Calculated properties

PBEsol run on InAlAsSb (Pmm2), biaxially strained by -1.2% in the (100) plane finished: ΔE vs. the undeformed cell = 2.993 meV atom⁻¹, mean in-plane stress (negative in compression) = -1.319 GPa
PBEsol+D3(BJ) run on ordered Ba0.5Sr1.5Zn (P4mm) finished: calculated band gap = 0.0 eV
rVV10 run on TaSiTe (P4/nmm) finished: calculated band gap = 0.0 eV
HSE06 run on NaMnSb (P4/nmm) (remark: not the ground state) finished: average volume per atom = 28 Å^3/atom
HSE06 run on BaAlGeF (P4/nmm) (remark: without LO-TO splitting) finished: top zone-centre optical mode = 335 cm-1
PBEsol run on ZnTl2SnAs4 (I-42m) finished: elastic stiffness constant C44 = 33.95 GPa, Voigt-Reuss-Hill Poisson ratio ν_VRH = 0.296, isotropic aggregate V_P = 3.577 km/s, transverse elastic wave velocity in the polycrystal = 1.926 km/s, Debye temperature Θ_D from the average sound velocity = 212.0 K
r2SCAN run on Ta2V2CN3 (Pm) finished: electron-phonon interaction constant lambda = 0.382, mean free path of electrons at room temperature = 3.912 nm
B3LYP run on BaSiP2O8 (C2/m), uniaxial strain ∥ [010]: -2% finished: calculated band gap = 7.7 eV
SevenNet-l3i5 (machine-learned potential) run on Pb2ZnS3 (C2/m) finished: shear modulus (VRH average) = 15.27 GPa, E_VRH = 39.78 GPa, Voigt-Reuss-Hill Poisson ratio ν_VRH = 0.303, isotropic aggregate V_P = 2.887 km/s, transverse elastic wave velocity in the polycrystal = 1.536 km/s, Debye temperature Θ_D from the average sound velocity = 175.6 K
HSE06 run on CoPdSi (F-43m), using the IrPdSi cell parameters finished: net magnetic moment μ = 0.5 μ_B/atom
r2SCAN run on PrAgO (P4/nmm) finished: net magnetic moment μ = 0.7 μ_B/atom
PET-OMAD-S (machine-learned potential) run on PdSi2 (Fm-3m) finished: average volume per atom = 16 Å^3/atom
PBEsol+SOC run on NbPd2Cu (P4/mmm) (remark: doubtful: a missing or small moment may come from starting with too little spin, or none) finished: maximum spin magnetic moment on a single atom = 0.001 Bohr magnetons
MACE-MPA-0 (machine-learned potential) run on Ca4AsSeSCl (I-4m2) finished: shear modulus (VRH average) = 30.69 GPa, E_VRH = 75.75 GPa, highest Γ-point phonon frequency of the simulation cell = 211.4 cm-1, ΔH_mix relative to Ca4AsS2Cl (I4/mmm) and Ca4AsSe2Cl (I4/mmm) = 1.743 meV atom⁻¹, Voigt-Reuss-Hill Poisson ratio ν_VRH = 0.234, isotropic aggregate V_P = 5.355 km/s
LDA run on La2Ni2AsP (P-6m2) finished: density of states within about 0.2 eV of the Fermi energy = 0.452 states/eV per atom
rVV10 run on ZrSHCl (R3m), -1.2% uniaxial strain along [1-100] finished: average volume per atom = 17 Å^3/atom